At the r2SCAN level, N at a vacancy of Os near Os on Al's site in Os2Al3 (I4/mmm) (replacing one 2a Al atom) (remark: not checked against measurements; it's magnetic in only some functionals) shows a relative formation energy versus the interstitial N–Al vacancy complex, vacancy on the 2an Al site of -1.06 eV.